With harmonic transition-state theory on optB88-vdW//rev-vdW-DF2, we obtain for the elementary step NH3* → NH2* + H* on the Ir(111) surface precovered by 2.5 Me-amd nm⁻² (1.61 nm² cell, Me-amd: N,N'-dimethylacetamidinate) (remark: the same calculation in rev-vdW-DF2 missed its lab check on clean surfaces' barriers; any barrier to entering the layer is left out) a log10 of the reactive sticking coefficient at 300 °C, neglecting site blocking by the layer of -4.5.

With LC-ωPBE-D3(BJ)/SMD//B3LYP-D4, we obtain for SiGe etching by aqueous OH⁻ plus N(CH3)4⁺ (cluster SiH(GeH3)(OH)-GeH3, Si-Ge bond broken) (microsolvated by 3 additional H2O, c(preassociated etchant) = 1 mol/L, associative path) (remark: this method missed its lab check; in ωB97M-V/SMD it lies below a neighboring minimum, so is no barrier from that side) a ΔG(isolated reactants → transition state 2) for cleavage of the Si–Ge bond at 25 °C of 15.0 kJ/mol.

With HSE06-D3(BJ)//r²SCAN+rVV10, we obtain for the reaction As4(g) → As4* (adsorption of a growth species) on clean GaP(110) slab (1.25 nm² supercell) (remark: its k-points omit Γ, so the gap may be too wide) a calculated surface-state-inclusive gap of the thin slab before adsorption of 2.34 eV, a highest occupied level of the slab before adsorption, relative to vacuum of -6.03 eV, a LUS of the slab before adsorption vs. E_vac of -3.69 eV, a calculated slab band gap after adsorption of 2.36 eV, an E_HOMO of the slab after adsorption, referenced to the vacuum level of -5.63 eV and a slab LUMO energy with the molecule adsorbed, vacuum-referenced of -3.28 eV.

With r²SCAN+rVV10, we obtain for a C atom (in C5H5; bonded to H and 2 C, and to 2 Cu of the surface) of reacted MgCp2 (split into C5H5Mg (on Cu) and C5H5 (on Cu)) on adsorbate-free Cu (100) facet (areal coverage of 0.99 per square nanometer) (remark: other products may be lower) a r(C-H) of 1.08 Å, an internuclear distance of the carbon-carbon bond of 1.42 Å, a shortest adsorbate–surface C–Cu distance of 2.42 Å, a maximum C–Cu bond distance to the substrate of 2.45 Å and a vertical offset Δz from the highest non-H atom of the pre-adsorption surface of 2.2 Å.